First-principles data

formula, space group, theory, result
RbLiSnSe2, No. 12, r²SCAN+rVV10, mean atoms-in-molecules (AIM) charge on Rb 0.81 e; mean atoms-in-molecules (AIM) charge on Li 0.87 e; mean atoms-in-molecules (AIM) charge on Sn 0.71 e; mean atoms-in-molecules (AIM) charge on Se -1.19 e
Y2ScCBi, P4/mmm, r²SCAN, mean atoms-in-molecules (AIM) charge on Y 1.53 e; mean atoms-in-molecules (AIM) charge on Sc 1.43 e; mean atoms-in-molecules (AIM) charge on C -2.43 e; mean atoms-in-molecules (AIM) charge on Bi -2.06 e
ordered In0.5Ga0.5Cl2, No. 62, r²SCAN+rVV10, mean atoms-in-molecules (AIM) charge on In 0.85 e; mean atoms-in-molecules (AIM) charge on Ga 1.65 e; mean atoms-in-molecules (AIM) charge on Cl -0.63 e
Fr2SbCl5, No. 107, r²SCAN+rVV10, mean atoms-in-molecules (AIM) charge on Fr 0.88 e; mean atoms-in-molecules (AIM) charge on Sb 1.62 e; mean atoms-in-molecules (AIM) charge on Cl -0.68 e
Sc2ZrAu3, No. 10, r²SCAN, mean atoms-in-molecules (AIM) charge on Sc 1.63 e; mean atoms-in-molecules (AIM) charge on Zr 1.53 e; mean atoms-in-molecules (AIM) charge on Au -1.60 e
La8C3N, P63mc, r²SCAN, mean atoms-in-molecules (AIM) charge on La 0.97 e; mean atoms-in-molecules (AIM) charge on C -1.97 e; mean atoms-in-molecules (AIM) charge on N -1.82 e
Ra2UZrO6, No. 225, r²SCAN+U, mean atoms-in-molecules (AIM) charge on Ra 1.61 e; mean atoms-in-molecules (AIM) charge on U 2.52 e; mean atoms-in-molecules (AIM) charge on Zr 2.64 e; mean atoms-in-molecules (AIM) charge on O -1.40 e
ordered K0.5Li0.5InI4, No. 147, r²SCAN+rVV10, mean atoms-in-molecules (AIM) charge on K 0.91 e; mean atoms-in-molecules (AIM) charge on Li 0.91 e; mean atoms-in-molecules (AIM) charge on In 1.14 e; mean atoms-in-molecules (AIM) charge on I -0.51 e
TiPt2Au, P4/mmm, r²SCAN, mean atoms-in-molecules (AIM) charge on Ti 1.70 e; mean atoms-in-molecules (AIM) charge on Pt -0.73 e; mean atoms-in-molecules (AIM) charge on Au -0.23 e
ZrAl4C4, No. 164, r²SCAN, mean atoms-in-molecules (AIM) charge on Zr 2.03 e; mean atoms-in-molecules (AIM) charge on Al 2.37 e; mean atoms-in-molecules (AIM) charge on C -2.88 e
US4Cl, No. 2, r²SCAN+rVV10, mean atoms-in-molecules (AIM) charge on U 2.11 e; mean atoms-in-molecules (AIM) charge on S -0.37 e; mean atoms-in-molecules (AIM) charge on Cl -0.62 e
BaP3, No. 14, r²SCAN+rVV10, mean atoms-in-molecules (AIM) charge on Ba 1.41 e; mean atoms-in-molecules (AIM) charge on P -0.47 e